Computed values

According to DFT-r2SCAN, intermetallic La3Pt4In7 [C2/m] has a V/N of 23.2 Å3/atom.